{"formula": "Ge(111) with one H bonded to every outermost Ge atom", "case": "etch step (*Ge)3Ge(OCH3) + HF(g) → (*Ge)2GeF(OCH3) + *GeH (HF breaking the Ge-Ge back bond), 1.25 nm² cell", "xc": "r2SCAN+rVV10", "bond length of the newly formed Ge–F bond in the product state [Å]": 1.77, "bond length of the newly formed Ge–H bond in the product state [Å]": 1.54}